Simulation summary

Calculations on an In atom (bonded to 5 O at 2.07 to 2.23 Å) in amorphous multicomponent oxide with In, Ga and Zn cations in a mole ratio of 5:1:3 (pristine, quenched model 2) with r2SCAN with semicore states (remark: such values missed their lab check, which had only other elements; a learned potential made the glass) yield a ¹¹⁵In NQCC (C_Q) of 129 MHz.

With HSE06 on r2SCAN geometries, we obtain for an In atom (bonded to 5 O; 3.92 Å from the defect) at an O vacancy holding one H (charge +1; as H on metal; the missing O was bonded to 1 In and 2 Ga; nearest metals Ga at 1.7 Å, In at 2.2 Å, Ga at 2.4 Å, Ga at 2.7 Å and Ga at 3.5 Å) in amorphous In-Ga oxide (In:Ga = 3:1) (remark: such values missed their lab check, which had only other elements; a learned potential made the glass) a ¹¹⁵In NQCC (C_Q) of 270 MHz.

Calculations on an In atom (bonded to 5 O at 2.09 to 2.29 Å) in amorphous InGaZnO4 of low density (4.75 g/cm³) (defect-free, quenched sample 8) with r2SCAN (remark: such values missed their lab check, which had only other elements; a learned potential made the glass) yield a ¹¹⁵In NQCC (C_Q) of 278 MHz and a η_Q of 0.45.

Calculations on an In atom (bonded to 5 O; 3.36 Å from the defect) at interstitial H (charge -1; as a hydroxyl; nearest metals Zn at 2.6 Å, In at 2.7 Å, In at 2.7 Å, Zn at 2.9 Å and In at 2.9 Å) in amorphous multicomponent oxide with In, Ga and Zn cations in a mole ratio of 2:1:2 with LAK on r2SCAN geometries (remark: such values missed their lab check, which had only other elements; a learned potential made the glass; it may ionize in a larger cell; metals trap two of the electrons, and in HSE06 such forms are almost never as stable as charge +1) yield a ¹¹⁵In NQCC (C_Q) of 322 MHz.

Calculations on an In atom (bonded to 4 O at 2.05 to 2.15 Å) in amorphous multicomponent oxide with In, Ga and Zn cations in a mole ratio of 10:1:1 (pristine, quenched model 3) with r2SCAN (remark: such values missed their lab check, which had only other elements; a learned potential made the glass) yield a ¹¹⁵In NQCC (C_Q) of 192 MHz and a η_Q of 0.14.

Calculations on an In atom (with a share of the trapped electrons; neighbours O at 2.21, 2.28, 2.32, 2.33 and 2.36 Å; nearest metal Ga at 3.23 Å; 1.97 Å from the defect) at an O vacancy (charge 0; the missing O was bonded to 3 In and 1 Zn; nearest metals In at 1.9 Å, In at 2.0 Å, In at 2.4 Å, Zn at 2.7 Å and Ga at 3.6 Å) in amorphous multicomponent oxide with In, Ga and Zn cations in a mole ratio of 4:1:1 with LAK on r2SCAN geometries (remark: such values missed their lab check, which had only other elements; a learned potential made the glass; it may ionize in a larger cell; the sign means little, as η is near 1) yield a ¹¹⁵In NQCC (C_Q) of 112 MHz and a η_Q of 0.80.

With LAK on r2SCAN geometries, we obtain for an In atom (with a share of the trapped electrons; neighbours O at 2.17, 2.19, 2.22 and 2.28 Å; nearest metal In at 2.80 Å; 1.95 Å from the defect) at an O vacancy (charge 0; the missing O was bonded to 3 In; nearest metals In at 1.7 Å, In at 2.0 Å, In at 2.6 Å, Zn at 3.3 Å and In at 3.6 Å) in amorphous In-Ga-Zn oxide (In:Ga:Zn = 3:1:1) (remark: such values missed their lab check, which had only other elements; a learned potential made the glass; the sign means little, as η is near 1) a ¹¹⁵In NQCC (C_Q) of -135 MHz and a η_Q of 0.83.

Calculations on an In atom (neighbours O at 2.05, 2.11, 2.16 and 2.28 Å; H at 1.88 Å; nearest metal In at 3.10 Å; 1.88 Å from the defect) at an O vacancy holding one H (charge +1; as H on metal; the missing O was bonded to 4 In; nearest metals In at 2.2 Å, In at 2.2 Å, In at 2.4 Å, In at 2.6 Å and In at 3.6 Å) in amorphous-phase In2O3 with r2SCAN (remark: such values missed their lab check, which had only other elements; a learned potential made the glass; includes a lasting rearrangement of the glass) yield a ¹¹⁵In NQCC (C_Q) of -195 MHz and a η_Q of 0.47.